{"compound": "Ag2Hg", "space_group": "P6_3/mmc", "method": "PET-OMAD-S (machine-learned potential)", "Debye temperature derived from elastic moduli [K]": 137.8}
{"compound": "Ta2O5", "space_group": "Pmmn", "system": "-1% biaxial strain in the (010) plane", "method": "PBE", "distance from Ta to its farthest first-shell neighbor [Å]": 2.241, "relative change in the (010) interplanar spacing [%]": 0.798}